Computed values

HSE06 run on NaFeGe2O6 (C2/c) finished: calculated smallest valence-to-conduction band separation at the same k-point = 4.18 eV